Simulation summary

ReMoS4 (P-6m2) by DFT (LDA) => DOS near EF (about ±0.2 eV) 0.551 states/eV per atom
HfTa2Nb2C5 (P-1), P-1 order by DFT-PBE => DOS near EF (about ±0.4 eV) 0.308 states/eV per atom